First-principles data

r2SCAN run on Zr3Rh2PdAlIn2 [Amm2] finished: average distance from In to its 4 nearest neighbors = 2.769 Å
optPBE-vdW run on Cd3Hg2ZnSbSe5 [P1], close pair (remark: doubtful: it includes the strain energy of another functional's geometry) finished: pairwise interaction energy ΔE_int (positive = repulsive) = -0.610 eV
PBEsol run on Co2AuSn4 [R-3m] finished: calculated VBM–CBM gap = 0.00 eV
HSE06 run on Ba3Ru2O7 [I4/mmm], neutral point defect Vac(Ba) (9-fold site), vs. pure elements, 24 atoms/cell (remark: doubtful: it includes the strain energy of another functional's geometry) finished: defect formation enthalpy ΔH_f = 5.46 eV
HSE06 run on KAuSe2 [P4/mbm], neutral K vacancy, 32-atom cell, from the pure elements (remark: doubtful: it includes the strain energy of another functional's geometry) finished: defect formation enthalpy ΔH_f = 3.57 eV
r2SCAN run on MoRuNi(010) [P2_1/m], 8.4 Å thin film finished: WF = 4.83 eV
r2SCAN run on WMo3 [Pm-3n], neutral W-on-Mo antisite, 32-atom cell finished: average outward relaxation of the first-neighbor shell around the defect = 0.000 Å, maximum atomic displacement in the host lattice = 0.015 Å
HSE12s run on Co2Pt2Ni3 [C2/m] finished: electronic density of states near the Fermi level (within about 0.2 eV) = 0.302 states/eV per atom, spin polarisation of the electronic states near the Fermi level = -33.55 %, maximum local spin moment = 2.505 Bohr magnetons
vdW-DF2 run on Cu2GeSSe2 [Cmc21], (100) surface, 17.3 Å film finished: electron affinity (EA) = 4.84 eV
r2SCAN+rVV10 run on Mg5RhCu4 [P4/mmm], point defect Ag(Mg) (site 2 of 3), 1-in-20 replacement finished: energy of substitution = 0.29 eV
r2SCAN+rVV10 run on face-centered cubic zirconium(110), 14.2 Å thin film finished: electronic density of states near the Fermi level (within about 0.2 eV) = 1.382 states/eV per atom
rMS-RPBEl run on Ni3Au2In2(0001) [R-3m], 13.3 Å thin film finished: WF = 4.37 eV
r2SCAN run on ScHfCuGa(110) [F-43m], 4.6 Å thin film finished: surface formation energy = 1.45 J m-2
r2SCAN run on Sr2In7Ge [P-4m2], neutral point defect Vac(In) (site 3 of 5), vs. pure elements, 30 atoms/cell finished: defect formation enthalpy ΔH_f = 0.27 eV
HSE06 run on InAl4PAs4 [Cm] finished: shortest interatomic distance = 2.377 Å
HSE06 run on FeIr4Al3 [P4/mmm], neutral point defect Fe(Al) (site 3 of 3), vs. pure elements, 32 atoms/cell (remark: doubtful: it includes the strain energy of another functional's geometry) finished: defect formation enthalpy ΔH_f = 1.47 eV
HSE06 run on KLi2As [R-3m], neutral point defect Li(i), cell size N_atoms = 52 finished: calculated widest DOS gap near the Fermi level E_F = 0.978 eV, calculated E_LUMO − E_HOMO = 0.000 eV
HSE06 run on Cd2Sn2PAs3 [C2], Tl substituting for Cd, 1 in 8 finished: calculated E_LUMO − E_HOMO = 0.000 eV
MACE-MPA-0 (machine-learned potential) run on SrB2PbO6 [R-3], neutral O vacancy, 40-atom cell, from the pure elements finished: defect formation enthalpy ΔH_f = 2.75 eV
HSE06 run on Y2Fe2CSn2(010) [C2/m], 6.1 Å thin film (remark: doubtful: it includes the strain energy of another functional's geometry) finished: surface formation energy = 0.87 J m-2
HSE06 run on cubic perovskite BaMoO3, point defect Na(Ba), 7.14% Na-doped finished: electronic density of states near the Fermi level (within about 0.4 eV) = 0.307 states/eV per atom
r2SCAN run on Zr6RhSn [Pm-3], neutral Zr-on-Sn antisite, 32-atom cell, from the pure elements finished: defect formation enthalpy ΔH_f = 2.08 eV
MACE-MPA-0 (machine-learned potential) run on La4Y3AlO12 [P-1] finished: Voigt–Reuss–Hill shear modulus = 60.08 GPa, Young's modulus (Voigt–Reuss–Hill average) = 157.3 GPa, highest phonon frequency at q = 0 for the cell used in the calculation = 621.2 cm⁻¹, energy of mixing ΔE_mix (reference states: LaYO3 and LaAlO3, both in space group Pnma) = 60.21 meV per atom, isotropic Poisson ratio (VRH) = 0.309, v_L (polycrystal) = 6.041 km s⁻¹
r2SCAN run on Ti3Zn3N [Fd-3m], point defect S(N), 1-in-4 replacement finished: cell parameter a = 11.55 Å, mean dopant-site bond length (CN = 6) = 2.330 Å, per-atom volume change ΔV/V_0 = 4.003 %
r2SCAN+D4 run on Cd4Al6O12S [I-43m], neutral point defect Vac(Cd), cell size N_atoms = 46 finished: net spin magnetisation per cell = 2 Bohr magnetons, maximum local spin moment = 0.668 Bohr magnetons
r2SCAN+SOC run on TiW7 [P-4m2], Ag substituting for Ti, 1 in 4 (remark: doubtful: it includes the strain energy of another functional's geometry) finished: energy of substitution = 3.00 eV
r2SCAN+SOC run on ordered PdIn0.5Al0.5(110) [P4/mmm], 4.3 Å thin film (remark: doubtful: it includes the strain energy of another functional's geometry) finished: surface formation energy = 1.17 J m-2
PBEsol run on Ba2RhNi2(11-20) [R-3m], 4.2 Å thin film finished: WF = 2.69 eV
HSEsol run on TiV2, (10-10)-oriented slab, t ≈ 13 Å, outermost V atoms replaced with Ta finished: calculated VBM–CBM gap = 0.00 eV
PET-MAD-S 1.6 (machine-learned potential) run on Sc2SbTe(11-20) [R-3m], 6.2 Å thin film finished: surface formation energy = 1.01 J m-2
PET-OMat-S (machine-learned potential) run on MnNiSe3 [R-3] finished: cell volume per atom = 18.3 Å³ per atom
SCAN+rVV10 run on Sr4Cu4SOSe2F4 [I4mm] (remark: doubtful: it includes the strain energy of another functional's geometry) finished: energy of mixing ΔE_mix (reference states: Sr2Cu2SSeF2 and Sr2Cu2OSeF2, both in space group P4mm) = 3.820 meV per atom